Simulation summary

Q: What does r²SCAN give for SrAgF5 in C2/c?
A: The volume is 17.4 Å³ per atom.

Q: What does r²SCAN give for SnV3S6 in P6322?
A: The volume is 19.5 Å³ per atom.

Task: estimate the r²SCAN result for PtSiAs in Pbca.
Answer: volume 17.2 Å³ per atom

Task: estimate the r²SCAN result for LiAg5Cl8 in I-4, No. 82.
Answer: volume 22.1 Å³ per atom